compound; system; method; remark; result
SiO2 (amorphous, Si-CH3 coverage 4.1 nm⁻²); etch step (*O)2Si(CH3)2 + HF(g) + H2O(g) → (*O)2SiF(CH3) + CH4(g) + H2O(g) (HF replacing CH3, with H2O as the proton's relay), Si site with initial bond lengths Si-O 1.64, 1.65 Å and Si-C 1.84, 1.85 Å, breaking the 1.85 Å bond, 1.45 nm² cell; r2SCAN+rVV10; "not checked against measurements; a better way to the gas may need less; may include the release of crowding strain; one patch of a glass that a learned potential made; one site of one small amorphous model"; product desorption energy (total for both gas molecules) 0.48 eV
amorphous phase of InGaZnO4 (3 K/ps quench); "Ga atom (bonded to 4 O; 2.68 Å from the defect) at an O vacancy holding two H (charge +2; as one H on metal and a hydroxyl; the missing O was bonded to 3 In and 1 Zn; nearest metals In at 2.1 Å, In at 2.1 Å, In at 2.6 Å, Zn at 2.7 Å and Ga at 3.2 Å)"; r2SCAN meta-GGA; "not checked against measurements; a learned potential made the glass; without the cell's charged background, about 0.2 eV higher per unit of positive charge; with the core hole its sign may differ"; "initial-state Ga 1s binding energy relative to the average for gallium in the defect-free film -0.14 eV; initial-state Ga 1s core-level shift (CLS) from the same atom's binding energy in the pristine structure 0.22 eV"
bare m-HfO2(-111) surface; ordered monolayer of the sulfonic acid C8H18O3S (R-SO3H → RSO3* + H*, R = octyl, H* on a surface anion), 2.29 × 10¹⁴ molecules/cm², 1 per cell; BEEF-vdW on rev-vdW-DF2 geometries; not checked against measurements; SAM formation energy per molecule vs the unfunctionalized surface and gas-phase precursor (negative if exothermic) -3.18 eV
bare Ru(0001); "HfCl4 adsorbed on a full inhibitor layer of butylphosphonic acid (bound by BuPO3H2 → PC4H10O3* + ½ H2; 5.7 per nm²), less one molecule per cell,, 1.57 nm² cell"; rev-vdW-DF2//r2SCAN+rVV10; "not checked against measurements; the reference layer relaxed to a lower form"; ΔE_ads for the molecularly adsorbed state (negative = stable) -0.32 eV